First-principles data

Compound  Space group  System  Functional  Remark  Result
La3MoO6  C2/m  -  r2SCAN  -  volume 16.4 A^3/atom
Cs2KLi2I5  Pnma  compare: mixture  RPBE against the same mixture relaxed again  -  RPBE energy relative to the mixture of competing phases 18 meV per atom
CuCo2Se3  R3m  spin polarisation off  r²SCAN+rVV10  -  volume 16.1 A^3/atom
CaMg3Nb5  P3m1  -  r2SCAN  -  theoretical density 5.20 g/cm^3; decomposition energy (negative if stable) 413 meV per atom; energy of cohesion 4.01 eV/atom; electronic DOS g(EF) 1.04 per eV per atom
Be4As2S  P-4m2  -  diffusion Monte Carlo on cohesion (with LDA's fixed nodes, against r²SCAN+rVV10)  -  DMC correction to the cohesive energy -0.38 eV/atom
Ti4CrMnInAl  P4/mmm  -  r2SCAN  -  heat of formation -0.20 eV/atom
CaAlSn5  P4/mmm  -  r2SCAN  -  volume 26.6 A^3/atom
Co3Ag3Sb4  P1  -  r²SCAN+rVV10  -  theoretical density 9.15 g/cm^3; decomposition energy (negative if stable) 95 meV per atom; energy of cohesion 3.55 eV/atom; electronic DOS g(EF) 0.39 per eV per atom
Cd3RhO6  R-3  -  r2SCAN  -  maximum local magnetic moment 1.15 Bohr magnetons; magnetisation μ0M 0.27 T; energy gain of the FM state over the most stable alternative spin configuration 20 meV per magnetic atom
Fe3Rh  Fm-3m  (331) facet  r2SCAN  -  surface formation energy 2.53 J m-2
ZnSnSb2  I-42d  (114) facet  r²SCAN+rVV10  may be polar  surface formation energy 0.73 J m-2
BaMg2In2N4  P42/n  -  r2SCAN  -  magnetic moment 0.00 μB/atom
Te2Br  C2/m  -  r²SCAN+rVV10  -  modulus of rigidity (G) 9 GPa; Young's modulus of elasticity 24 GPa
Mn2TcSi  I4/mmm  -  r2SCAN  -  volume 13.2 A^3/atom
SrSnO2  C2/c  -  r2SCAN  -  magnetic moment 0.00 μB/atom
LiNi3(PO4)2  P-1  -  r²SCAN+U  -  heat of formation -1.90 eV/atom